DFT results

We ran TASK on r2SCAN geometries on InAlP₂ in the P-4m2 structure with 3.12% substitution of In by Be (3.4×10²⁰ cm⁻³) (atomically ordered alloy, neutral dopants on a regular lattice, r2SCAN cell of the dopant-free crystal, SOC off) (remark: not checked against measurements; the band edge that is followed isn't the host's outermost in this method) and found that its computed band gap of the undoped host is 2.574 eV.

We ran RPBE//rev-vdW-DF2 on BH₃ adsorbed on Rh(211) precovered with 1.7 hfac per nm² (1.78 nm² cell, hfac: hexafluoroacetylacetonate) (remark: the same calculation in rev-vdW-DF2 missed its lab check on clean surfaces; the layer has a lower arrangement that the search missed; the search may have missed a lower arrangement of the layer) and found that its adsorption energy (negative if bound) is -2.05 eV.

We ran r2SCAN meta-GGA on interstitial B in amorphous Cu₅₀Ta₅₀ (initially placed in the largest voids and relaxed, averaged over sites) (remark: a learned potential made the glass) and found that its Bader charge of B (at rest) is -0.96 e, its Bader volume of B (at rest) is 10.1 Å³, its magnetic moment of B (at rest) is 0 μB and its distance from B to its nearest atom (at rest) is 2.04 Å.

When the etch step (*N)2SiCl2 + HF(g) → (*N)SiCl2F + *NH (HF breaking the Si-N back bond; once the site has reacted with 1 HCl; the site also has a dative bond to *NH2) on β-Si₃N₄(0001) surface with 6.0 Cl atoms and 6.0 NH groups per nm² (simulation cell of 1.50 nm²) is calculated with transition-state theory on r2SCAN+rVV10 (remark: this method missed its lab check on barriers; a barrierless path may exist; includes the relief of any strain from the step before), the log10 of the rate of crossing the barrier in s⁻¹ (from the gas at 1 Torr, per free site, 25 °C) is -4.7, the log10 of the rate of crossing the barrier in s⁻¹ (from the gas at 1 Torr, per free site, 250 °C) is -1.8 and the log10 of the rate of crossing the barrier in s⁻¹ (from the gas at 1 Torr, per free site, 600 °C) is -0.2.

We ran r2SCAN on r2SCAN+rVV10 geometries on an O atom (in C6H18N3O3Zr; bonded to H and O; donating an H bond to O) of the adsorbed product of the step O-Zr(NMe2)3* + O3 → O-Zr(NMe2)2(NMeCH2-OOOH)* (earlier: Zr(NMe2)4 binds at O-H and loses NMe2 as HNMe2) on α-cristobalite SiO₂(101) surface with 4.9 single silanol groups per nm² (surface concentration Γ = 0.61 nm⁻²) (remark: the product may have lower forms) and found that its Bader charge of O (ground state) is -0.60 e.

When the Zn_{Si}-Bi_{Si} associate in diamond cubic Si (Fd3̄m) (lowest-energy configuration for each charge state) is calculated with DD-r2SCAN, the lowest principal value of the elastic dipole (positive if it expands the crystal) (charge -1, Fermi level at the valence band top) is 9.1 eV, the middle principal value of the elastic dipole (positive if it expands the crystal) (charge -1, Fermi level at the valence band top) is 10.3 eV and the highest principal value of the elastic dipole (positive if it expands the crystal) (charge -1, Fermi level at the valence band top) is 10.3 eV.

We ran r2SCAN meta-GGA on the P_{Si}-C_{Si} associate in 4H-SiC (4H polytype, charge -1, on the Si site with 4 C at 1.88 to 1.89 Å, atom: C with 3 C at 1.60 to 1.61 Å, part of the defect) and found that its Bader charge of C (ground state) is -0.29 e.

We ran harmonic transition-state theory on r2SCAN+rVV10//rev-vdW-DF2 on the reaction Co(CH3CH(CH2)CH3)(tmeda)Cl* + H* → Co(tmeda)Cl* + CH3CH(CH3)CH3* on Al/Co-terminated CoAl(110) (tmeda: tetramethylethylenediamine) (remark: the same calculation in rev-vdW-DF2 missed its lab check on barriers; a bond is so stretched that an adsorbate may be little more than its pieces; the energy of spin polarization is rev-vdW-DF2's; the program warned about an electronic state; may be too high, as its change with spin is borrowed; the barrier may be far too high, as the path may not begin at the reactant's lowest pose; the path may not begin at the reactant's pose; the slab's lower magnetic state isn't used) and found that its log10 of the forward rate constant in s⁻¹ (200 °C, per site at unit coverages) is 0.1, its log10 of the forward rate constant in s⁻¹ (300 °C, per site at unit coverages) is 2.4 and its log10 of the forward rate constant in s⁻¹ (400 °C, per site at unit coverages) is 4.1.

We ran LAK on r2SCAN geometries on a Zn atom (bonded to 4 O; 3.74 Å from the defect) at an O vacancy (charge +2; the missing O was bonded to 1 In, 1 Ga and 1 Zn; nearest metals Ga at 2.2 Å, In at 2.5 Å, Zn at 2.6 Å, In at 3.1 Å and Ga at 3.5 Å) in amorphous mixed oxide of indium, gallium and zinc in the atomic proportions 3:2:1 (remark: such values missed their lab check; a learned potential made the glass) and found that its quadrupole coupling C_Q of ⁶⁷Zn is -25.3 MHz.

When a surface Ti atom (bonded to H and 8 Si, and to C and Al of the adsorbate; level with the adsorbate-free surface's top heavy atom) beside reacted AlHMe2 (split into C2H6Al (on Si and Ti) and H (on Si and Ti)) on pristine C54 TiSi₂(001) (surface concentration Γ = 0.64 nm⁻²) is calculated with RPBE ΔSCF on r2SCAN+rVV10 geometries (remark: its lab check passed, but had no case like this; the thin slab distorts; the surface is metastable, as it has a lower form; other products may be lower), the core-level Ti 2p3/2 binding-energy shift (relative to the substrate's own line) is 0.55 eV.

When a Hf atom (in C8H23HfN4; bonded to 4 N, and to C of the surface) of reacted Hf(NMe2)4 (split into C8H23HfN4 (on C) and H (on C)) on bare diamond(100), with symmetric dimers (2×1) (coverage 0.99 per nm²) is calculated with r2SCAN ΔSCF on r2SCAN+rVV10 geometries (remark: not checked against measurements; other products may be lower; less sure for a transition metal in a compound), the core-level Hf 4f7/2 binding-energy shift (relative to Hf bonded to 4 N in gaseous Hf(NMe2)4) is 0.46 eV, the initial-state part of the Hf 4f7/2 shift (relative to Hf bonded to 4 N in gaseous Hf(NMe2)4) is 1.66 eV and the final-state (screening) part of the Hf 4f7/2 shift (relative to Hf bonded to 4 N in gaseous Hf(NMe2)4) is -1.20 eV.

When the reaction of H₃O⁺(aq) with the CdSe model cluster Cd(OH)(H₂O)₂-SeH that hydrolyzes the Cd–Se bond (1 M etchant, +3 explicit H2O, hydrolytic cleavage) is calculated with B3LYP-D4/C-PCM (remark: this method missed its lab check; a structure keeps a stray imaginary mode; the metal has fewer neighbors than in many solids, so may react far more easily than its film; the metal may hold too few waters; ωB97M-V's barriers on metals are below measured ones), the Gibbs energy rise at 25 °C (between the two points that set ωB97M-V's barrier) is 56.2 kJ/mol.

We ran ωB97M-V/SMD//B3LYP-D4 on aqueous Si-O scission with F⁻ as the etching species (SiF₃-OSi(OH)₃ cluster for SiO₂) (1 further explicit water, etchant at 1 mol/L, associative path) (remark: this method missed its lab check; the change with temperature is unreliable; with so few waters the barrier may be far off) and found that its Gibbs energy barrier at 80 °C (largest rise from the reactants or any minimum reached first) is 72.0 kJ/mol and its log10 of the Eyring rate per bond in s⁻¹ (80 °C, 1 mol/L of etchant) is 2.2.

When the gas-phase dissociation Y(allyl)3⁺ → Y(allyl)2 + allyl⁺ is calculated with ωB97M-V//ωB97X-D3(BJ) (remark: not checked against measurements), the dissociation energy at 0 K is 4.16 eV.

We ran rev-vdW-DF2 on an ordered monolayer of the carboxylic acid C12H22O2 (R-COOH → RCOO* + ½ H2, R = undec-10-enyl) on (100) face of bare copper (4.51 molecules per square nanometre, with 2 in the computational cell) and found that its number of gauche bonds in the tails is 0 per cell, its mean number of bonds to the surface is 2.5 per molecule and its mean bond length from the molecule's O to the surface's Cu is 2.03 Å.

When Mg on Ga's site next to Mn on Ga's site in wurtzite GaN (P63mc) (charge -1, spin 2, about Cs symmetry, nucleus: Mn with 4 N at 1.89 to 2.02 Å, part of the defect and with the most spin) is calculated with DD-PBE0 on HSE06 geometries (remark: transition-metal guests' couplings missed their lab check; the orbital term is left out, and may be large), the isotropic ⁵⁵Mn hyperfine coupling a is -98.1 MHz and the axial ⁵⁵Mn hyperfine coupling b (A∥ = a + 2b) is -21.6 MHz.

When the first transition state of HF₂⁻-induced aqueous scission of the Si-Si bond in Si(SiH₃)(OH)₂-SiH₃, a silicon cluster model (1 further explicit water, etchant at 1 mol/L, associative path; at this point: Si-F forms) is calculated with ωB97M-V/SMD//B3LYP-D4 (remark: the vibrations don't confirm a saddle), the Si-Si Wiberg bond order (bond to the leaving group) is 0.93, the intrinsic atomic orbital charge on the central Si is 1.11 e, the intrinsic atomic orbital charge on the leaving Si is 0.34 e and the Si-F Wiberg bond order (forming bond) is 0.16.

When the reaction NiCl2(PMe3)* → NiCl2(PMe3)(g) at the added Ni atom (originally bonded to 3 Ni) on Ni(111) with an adatom (surface area of 1.30 nm² per cell) is calculated with r2SCAN+rVV10 (remark: not checked against measurements; a state may be metastable; a structure isn't fully relaxed; another spin state is close in energy), the desorption energy of the etch product is 3.55 eV.

When the reaction Si-N + HBr → Si-Br + H-N of one molecule with one Si-N bond in amorphous Si4O5N2 (at one 1.73 Å bond picked as typical, with the attacked Si bonded to 2 O and 2 N, and the leaving N to 3 Si at angles of 123° and 125° to the bond) is calculated with PBE0-D3(BJ) on r2SCAN+rVV10 geometries (remark: a learned potential made the glass; the attacked bond doesn't fully break), the computed gap of the cell at Γ (at the transition state) is 5.87 eV and the computed gap of the cell at Γ (in the product) is 6.04 eV.

When the ligand transfer F* + HI → I* + HF, which hands I to a top Hf atom (originally bonded to 6 F) on HfF4(100) (1.52 nm² cell) is calculated with ωB97M-V//r2SCAN+rVV10 (remark: not checked against measurements), the adsorption energy before reaction (negative if bound) is -0.66 eV, the reaction energy (from the separated reactants to the separated products) is 0.38 eV, the reaction energy (from the separated reactants to the adsorbed products, before desorption) is -0.11 eV and the desorption energy of the gaseous product is 0.49 eV.

We ran DFT (PBEsol) on Mg-substituted polar orthorhombic Hf₀.₂₅Zr₀.₇₅O₂ with Mg on 6.25% of cation sites and 3.12% of the O sites vacant to compensate it (at zero stress, one Zr₂₃Hf₇Mg₂O₆₂ SQS realization, spatially uniform switching, roles of polar and spacer layers exchanged) (remark: the same calculation in r2SCAN+rVV10 missed its lab check; real films switch at far lower fields) and found that its intrinsic coercive field from the path's steepest slope (forward) is 8.1 MV/cm and its intrinsic coercive field from the path's steepest slope (backward) is 3.7 MV/cm.

We ran r2SCAN molecular dynamics on the recoil ejection of Cl from the surface of initially bare α-Al2O3(0001), then modified (added HCl: 0.7 per nm²) (PKA: outermost Cl with 1 Cl–Al bond to the surface, E_PKA = 6.718 eV, direction: outward normal, cell: 1.37 nm², temperature: 0 K, one trajectory) and found that its force pulling the Cl back (at 8.79 fs) is 2.67 eV/Å, its force pulling the Cl back (at 19.29 fs) is 2.31 eV/Å, its force pulling the Cl back (at 29.79 fs) is 1.76 eV/Å, its force pulling the Cl back (at 41.79 fs) is 1.27 eV/Å and its force pulling the Cl back (at 55.29 fs) is 0.84 eV/Å.

We ran r2SCAN+rVV10 on the reaction Ge-Se + HBr → Ge-Br + H-Se of one molecule with one Ge-Se bond in a-GeSe₂ (at the top of the reaction barrier for one typical 2.65 Å bond, first shell of the attacked Ge: 3 Se, of the leaving Se: 3 Ge at 97° and 105° to the bond) (remark: a learned potential made the glass; the attacked bond doesn't fully break) and found that its imaginary wavenumber with the rest of the glass held still is 109 cm-1, its distance from the attacked Ge to the leaving Se is 2.97 Å, its distance from the attacked Ge to the molecule's Br is 2.91 Å, its distance from the molecule's Br to the transferred H is 1.46 Å and its distance from the leaving Se to the transferred H is 2.67 Å.

We ran r2SCAN-D4/SMD//B3LYP-D4 on splitting of Si(CH₃)₂(OH)–OSi(OH)₃ (a cluster mimicking low-k organosilica) at the Si–O bond by H₂F₃⁻ under aqueous conditions (1 M etchant, 3 more waters treated explicitly, associative channel) (remark: this method missed its lab check; the change with temperature is unreliable) and found that its log10 of the Eyring rate per bond in s⁻¹ (80 °C, 1 mol/L of etchant) is 1.6.